Calculated properties

Crystal & Symmetry & Theory & Calculated band gap [eV] \\
\hline
IrRhZnIn & P-43m & PBEsol+DMFT & 0.00 \\